Calculated properties

Task: estimate the r2SCAN+rVV10 result for LiTl$_2$VO$_4$ (Cmc2$_1$, No. 36).
Answer: magnetization M 0.0 μB per atom

Task: estimate the DFT (LDA) result for LuCo$_2$Al (Fm-3m, No. 225).
Answer: magnetization M 0.0 μB per atom